First-principles data

According to DFT-PBEsol, polar Pca2₁ ZrO2 containing Ca on 6.25% of cation sites together with compensating O-site vacancies on 3.12% of O sites (ε_biax = +2%, (001) film, one Zr30Ca2O62 SQS, monodomain, axes: 1 long, 3 along P (P = 0 in fluorite)) (remark: not checked against measurements; the polar phase is strongly distorted; functionals disagree widely) has an e33 of -1.38 C m⁻².
At the DFT-HSE06 level, polar Pca2₁ Hf0.25Zr0.75O2 containing Sc on 12.5% of cation sites together with compensating O-site vacancies on 3.12% of O sites (fully relaxed (zero stress), one Zr21Hf7Sc4O62 SQS realization, single ferroelectric domain, Voigt axes 1 ∥ long lattice vector and 3 ∥ P counted from fluorite) (remark: not checked against measurements; the polar phase is strongly distorted; functionals disagree widely) shows an e33 of -0.37 C m⁻².
At the DFT-PBEsol level, polar orthorhombic (Pca21) ZrO2 with Sc on 6.25% of the cation sites and W on 3.12% of the cation sites (fully relaxed (zero stress), one Zr29Sc2WO64 SQS realization, single ferroelectric domain, Voigt axes 1 ∥ long lattice vector and 3 ∥ P counted from fluorite) (remark: not checked against measurements) shows an e33 of -1.66 C m⁻², an e31 of -1.91 C m⁻², an e32 of -1.88 C m⁻², an e15 of -0.31 C m⁻² and an e24 of 0.76 C m⁻².
At the r²SCAN+rVV10 level, polar Pca2₁ Hf0.75Zr0.25O2 containing Sc on 12.5% of cation sites together with compensating O-site vacancies on 3.12% of O sites (fully relaxed (zero stress), one Hf21Zr7Sc4O62 SQS realization, single ferroelectric domain, Voigt axes 1 ∥ long lattice vector and 3 ∥ P counted from fluorite) (remark: not checked against measurements; functionals disagree widely) shows an e33 of -0.55 C m⁻².